* (010)-oriented AuIn₄IrSr₂ surface [Amm2, No. 38], film 11.2 angstroms in thickness: PBEsol surface energy 0.99 J/m^2
* BaO₆PbZr₂ [Fm3̄m, No. 225]: HSE06 average electron effective mass 0.37 m_e
* In2Ga2AsSb3 [Pm], neutral As interstitial, 32-atom cell: LDA (remark: doubtful) total magnetization of the cell 0.225 Bohr magnetons, largest single-site spin moment (m_max) 0.061 Bohr magnetons
* Au₂Ni [C2/m, No. 12]: PBEsol mean density of states in a window of roughly ±0.2 eV centred on EF 0.828 states/eV per atom, degree of spin polarisation around EF -39.28 %, isotropic shear modulus μ (Hill approximation) 40.68 GPa, E_VRH 113.7 GPa, largest single-site spin moment (m_max) 0.298 Bohr magnetons, Poisson's ratio (Voigt–Reuss–Hill average) 0.398
* CrFeV [P4/nmm, No. 129]: PBEsol E_form -0.11 eV atom⁻¹
* (110)-oriented GaI₅Rb₄ surface [I4, No. 79], film 15.9 angstroms in thickness: SevenNet-0+D3(BJ) (machine-learned potential) surface energy 0.18 J/m^2
* GaPdSc [P6̄m2, No. 187], V_Pd×, simulation box of 36 atoms: PBEsol mean density of states in a window of roughly ±0.4 eV centred on EF 0.651 states/eV per atom
* HfPd₆Zn₅ [Cmmm, No. 65], Hf_Zn× (site 1 of 3), supercell size: 36 atoms, reference: pure elements: r²SCAN E_f 0.36 eV
* stannite CCdTS [I4̄2m, No. 121], Zn_Cu, 1 in every 8 substituted: HSE06 calculated E_gap (HOMO-LUMO) 0.000 eV
* Ta2Mo [I4/mmm], neutral H interstitial, 27-atom cell: BLYP mean density of states in a window of roughly ±0.4 eV centred on EF 0.838 states/eV per atom
* In2PSb [C2], (100) surface, 4.4 Å film: HSE06 ⟨dNN⟩ 2.571 Å, slab thickness between the outermost nuclei 3.152 Å, shortest interatomic distance d_min 2.487 Å
* InNbO3 [R-3], sheet, 4 layers: r2SCAN+rVV10 calculated minimum direct band gap 1.177 eV
* IrNi₃Zr₂ [R3̄m, No. 166]: r2SCAN+rVV10 (remark: doubtful: it includes the strain energy of another functional's geometry) ΔE_mix vs. Fd3̄m ZrNi₂ and Fd3̄m ZrIr₂ -84.36 meV per atom
* (100)-oriented La₂MgY surface [I4̄m2, No. 119], film 9.9 angstroms in thickness: vdW-DF-cx (remark: doubtful: it includes the strain energy of another functional's geometry) surface energy 1.08 J/m^2
* orthorhombic CuGeO3 [Pmma], Cr substituting for Ge, 1 in 6: r2SCAN+rVV10 (remark: not the ground state) largest single-site spin moment (m_max) 1.653 Bohr magnetons
* GdOCl [P4/nmm], Br substituting for Cl, 1 in 8: SOGGA (remark: doubtful: it includes the strain energy of another functional's geometry) substitutional energy 0.47 eV
* HfS₂Se₂Ta [Cm, No. 8], 2D form, 1-layer-thick film: r2SCAN+D3(BJ) cleaving energy 0.40 J/m^2
* Sb₃Sn [R3̄m, No. 166], Pb_Sb, 1 in every 24 substituted: vdW-DF-C09 (remark: doubtful: it includes the strain energy of another functional's geometry) substitutional energy 0.28 eV
* Ca₂Pt₃Zn [R3̄m, No. 166], V_Ca×, supercell size: 24 atoms, reference: pure elements: optB88-vdW (remark: doubtful: it includes the strain energy of another functional's geometry) E_f 2.19 eV
* O₉YZr₄ [P1, No. 1]: r²SCAN (remark: doubtful: the average over energy may be far from the value at the Fermi level itself, and can even change the other way) mean density of states in a window of roughly ±0.4 eV centred on EF 0.293 states/eV per atom
* (100)-oriented As₄GaIn₄Sb surface [Imm2, No. 44], film 8.6 angstroms in thickness: PBEsol IP 4.69 eV
* (101)-oriented PtV₂ surface [I4/mmm, No. 139], film 12.9 angstroms in thickness: GAM E_vac − EF 4.29 eV
* F₆HgLiRb₂ [Fm3̄m, No. 225]: PBEsol V/N 15.2 Å³/atom
* Ag₅BiMg₄ [P4/mmm, No. 123], Sn_Bi, 1 in every 4 substituted: PBEsol (remark: doubtful) mean density of states in a window of roughly ±0.4 eV centred on EF 0.271 states/eV per atom
* (112̄0)-oriented Au₅In₂Sb₂ surface [P3̄m1, No. 164], film 6.1 angstroms in thickness: HSE06 (remark: doubtful: the cell's symmetry or starting geometry may have kept it from a lower structure) E_vac − EF 4.65 eV
* SrAuAs [P-6m2], (11-20) surface, 8.9 Å film: HSE06 IP 3.89 eV
* AgAs₂Ce [P4/nmm, No. 129]: PBEsol+SOC calculated band gap Eg 0.00 eV
* (010)-oriented AuGaSe₂ surface [Pna2₁, No. 33], film 8.5 angstroms in thickness: HSE06 calculated minimum direct band gap 2.940 eV
* C₄Cr₂MoW [Pmm2, No. 25], Mo_W×, simulation box of 32 atoms: r²SCAN average outward relaxation of the first-neighbor shell around the defect 0.003 Å, greatest distance moved by any host atom 0.005 Å
* AsSc₄Te₄ [C2/m, No. 12], V_Sc× (next to 2 As and 4 Te), simulation box of 27 atoms: r²SCAN average outward relaxation of the first-neighbor shell around the defect 0.032 Å, greatest distance moved by any host atom 0.131 Å
* (100)-oriented MnRh₃Sc₂ surface [Cmmm, No. 65], film 4.4 angstroms in thickness: HSEsol (remark: doubtful) E_vac − EF 4.05 eV
* AsBiSe₃ [R3m, No. 160], Ni_As, 1 in every 7 substituted: LDA (remark: doubtful: the moment doesn't fit the electron count, so bands are partly filled on this k-mesh) total magnetization of the cell 1.387 Bohr magnetons, largest single-site spin moment (m_max) 0.781 Bohr magnetons